DFT results

* Ti₂In₂N (R3̄m), Clᵢ: DFT (r2SCAN) (remark: with the framework broken) interstitial chlorine binding energy -1.18 eV
* Rh₁₇S₁₅ (Pm3̄m), Clᵢ: DFT (r2SCAN) interstitial chlorine binding energy -0.76 eV, change in cell volume induced by one extra chlorine atom 15.7 Å³, net cell magnetic moment change ΔM for one added Cl atom 0.00 μB
* Sc₅S₇ (C2/m), Clᵢ: DFT (r2SCAN) interstitial chlorine binding energy -0.30 eV, change in cell volume induced by one extra chlorine atom 15.0 Å³, net cell magnetic moment change ΔM for one added Cl atom 0.00 μB
* Zr₄CN₃ (R3̄m), Clᵢ: DFT (r2SCAN) (remark: with one N atom pushed out of its site, with the framework broken) interstitial chlorine binding energy -5.37 eV